Computed values

Compound & System & Theory & Remark & Length of the Si-O bond created by the reaction, measured in the product [angstrom] & Length of the N-Hf bond created by the reaction, measured in the product [angstrom] \\
\hline
a-HfO$_{2}$ with an OH site density of 6.7 sites/nm² & reaction SiMe2(C2H4CF3)(NMe2) → SiMe2(C2H4CF3)* + NMe2* (SiMe2(C2H4CF3)(NMe2) = (dimethylamino)dimethyl(3,3,3-trifluoropropyl)silane), in-plane cell area 1.19 nm² & r2SCAN+rVV10 & one patch of a glass that a learned potential made; other bonds change too & 1.67 & 2.14 \\